the reaction WCl6* + B* → WCl5* + BCl* on W(110) was studied in RPBE//rev-vdW-DF2 (remark: this method puts whole depositions too far uphill), where its reaction energy (each species adsorbed separately) equals -2.92 eV.
An N atom (in C4H12NO3Si; bonded to 2 C and Si; accepting an H bond from O) of the adsorbed product of the step O-SiMe2(NMe2)* + O3 → O-SiMe(NMe2)(CH2-OOOH)* (earlier: SiMe2(NMe2)2 binds at O-H and loses NMe2 as HNMe2) on α-cristobalite SiO2(101) slab with single (Q3) silanols at a coverage of 4.9 nm⁻² (areal coverage of 0.61 per square nanometer) was studied in r²SCAN ΔSCF on r²SCAN+rVV10 geometries (remark: its lab check passed, but had no case like this; the product may have lower forms), where its core-level N 1s binding energy (from the vacuum level of the adsorbate-free surface, calibrated to one measured line) equals 404.50 eV.
Within DFT (PBEsol), TiN (Fm-3m) (uniaxial strain ⊥ (111), zero transverse strain) (remark: past the first instability in r2SCAN) is found to have a true tensile stress (at 33% tensile strain) of 94.5 GPa, a true tensile stress (at 36% tensile strain) of 97.4 GPa, a true tensile stress (at 39% tensile strain) of 99.5 GPa, a true tensile stress (at 42% tensile strain) of 100.7 GPa, a true tensile stress (at 45% tensile strain) of 101.2 GPa and a true tensile stress (at 48% tensile strain) of 100.6 GPa.
interstitial Cu at the Σ5 (001) twist grain boundary in diamond-cubic Si (charge 0, one solute atom per 1.48 nm²) was studied in DD-PBE0 (remark: not checked against measurements; its electronic state is unsure), where its segregation energy from an interstitial site in bulk Si (negative if bound) (most stable site) equals -0.56 eV.
Within HSE06 on r²SCAN geometries, an O atom (bonded to 2 In and 2 Zn; 2.87 Å from the defect) at interstitial H (charge -1; as a hydroxyl; nearest metals Zn at 2.6 Å, In at 2.7 Å, In at 2.7 Å, In at 2.7 Å and In at 2.9 Å) in amorphous InGaZnO4 (cooled at 270 K/ps) (remark: such values missed their lab check; a learned potential made the glass; it may ionize in a larger cell; metals trap two of the electrons, and in HSE06 such forms are almost never as stable as charge +1) is found to have a quadrupole coupling C_Q of ¹⁷O of -1.83 MHz.
Within harmonic transition-state theory on r²SCAN+rVV10//rev-vdW-DF2, decomposition of adsorbed CHCHCHCC to adsorbed CHCHCH and adsorbed C2 on Al-terminated θ-CuAl2(001) (remark: the same calculation in rev-vdW-DF2 missed its lab check on barriers) is found to have a log10 of the forward rate constant in s⁻¹ (200 °C) of 3.1, a log10 of the forward rate constant in s⁻¹ (300 °C) of 4.9, a log10 of the forward rate constant in s⁻¹ (400 °C) of 6.2 and a log10 of the backward rate constant in s⁻¹ (300 °C, per site at unit coverages) of 8.2.
Within r2SCAN meta-GGA, vacancy-mediated migration of Ti in TaC (Fm-3m) (Ta sublattice, paired with V_Ta, rich limits at the elemental references or the onset of spontaneous vacancy formation, other compounds not considered) (remark: this method missed its lab check; diffusion in real samples may be far faster) is found to have an activation energy of diffusion with equilibrium vacancies (Ta-rich) of 8.08 eV and an activation energy of diffusion with equilibrium vacancies (C-rich) of 7.45 eV.
Within r²SCAN+rVV10, WF6 on H-covered Ru(0001) (θ_H = 1 ML, fcc hollows) (coverage 0.99 × 10¹⁴ cm⁻², molecular state) is found to have a shortest nonbonded distance from adsorbate F to surface Ru of 3.38 Å and a largest change in W-F bond length on adsorption of 0.011 Å.
the gas-phase dissociative electron attachment e⁻ + Mo(MeCp)(CO)2(NO) → Mo(CO)2(NO) + MeCp⁻ was studied in PBE0-D3(BJ)//ωB97X-D3(BJ) (remark: not checked against measurements; the double hybrid and the other functionals disagree), where its thermochemical threshold energy at 0 K equals 3.36 eV.
Within transition-state theory on rev-vdW-DF2//r²SCAN+rVV10, the ligand transfer O* + SOCl2 → O-SOCl* + Cl*, which hands Cl to a top Y atom (originally bonded to 5 O) on pristine bixbyite Y2O3(111) surface (1.94 nm² surface cell) (remark: not checked against measurements; a lower path may exist) is found to have a log10 of the rate constant of crossing the barrier in s⁻¹ (from the adsorbed state, 150 °C) of 5.9, a log10 of the rate constant of crossing the barrier in s⁻¹ (from the adsorbed state, 250 °C) of 7.1 and a log10 of the rate constant of crossing the barrier in s⁻¹ (from the adsorbed state, 350 °C) of 8.0.
Ta(NH2)Br2* dissociation to Ta(NH)Br2* + H* over ε-TaN(10-11) with N termination was studied in rev-vdW-DF2, where its N-H distance in the transition state (breaking bond) equals 1.19 Å, its magnitude of the transition state's imaginary frequency (rigid slab) equals 400 cm-1, its net Bader charge on the adsorbate in the transition state equals -0.32 e and its zero-point correction to the forward barrier equals -0.16 eV.
Within ωB97M-V/SMD//B3LYP-D4 with 12 explicit outer waters plus a DLPNO-CCSD(T) correction found without them, the reaction of [MoO4]²⁻ with C2H5NO2 in water to give [MoO3(C2H3NO2)]²⁻ and H2O (ligand, in any protonation state: acetohydroxamate) (remark: not checked against measurements, and ωB97M-V/SMD's mean absolute error on binding constants is 1.8 log units) is found to have a log10 of the equilibrium constant at 25 °C of 1.6.